Al₆PAs₅ (P4̄m2, no. 115), external pressure of 4 GPa / TM / volume: 21 Å³ per atom